ScAsS3 [R-3] by HSE06 => calculated minimum direct energy gap 1.90 eV
(HXe)(CN) [R3m] by HSE06 => calculated minimum direct energy gap 5.02 eV, calculated band gap with SOC 4.95 eV
Co4Rh2O9 [P-3c1] by HSE06 => calculated minimum direct energy gap 2.82 eV, calculated band gap with SOC 2.67 eV
CaCu₂SnGeTe₄ [R3m] by HSE06 => calculated minimum direct energy gap 0.95 eV